Simulation summary

Task: estimate the DFT (r2SCAN) result for Nb8 Zr1(110) surface (space group I4/mmm).
Answer: γ_surf 2.04 J/m2

Task: estimate the DFT (r2SCAN) result for kesterite Cu2ZnSiS4(101) surface.
Answer: γ_surf 0.53 J/m2

Task: estimate the DFT (r2SCAN) result for As1 Li1 Lu2 Mg2 S4(001) surface (space group C2/m).
Answer: γ_surf 0.67 J/m2

Q: What does DFT (r2SCAN) give for the (311) surface of Zr6Al2N (space group Fm-3m)?
A: The γ_surf is 1.84 J/m2.

Task: estimate the r2SCAN+D4 result for the (001) surface of SiS (space group Pnma).
Answer: γ_surf 0.11 J/m2

Q: What does DFT (r2SCAN) give for the (011) surface of MgAlSiP3 (space group Cm)?
A: The γ_surf is 0.96 J/m2.

Q: What does r2SCAN+rVV10 give for C1 La1 Ru3(100) surface (space group Pm-3m)?
A: The γ_surf is 2.27 J/m2.

Q: What does r2SCAN+rVV10 give for Ag3 Ge2 P6 Sn3(411) surface (space group I-43m) (remark: perhaps lowered by a distortion)?
A: The γ_surf is 0.91 J/m2.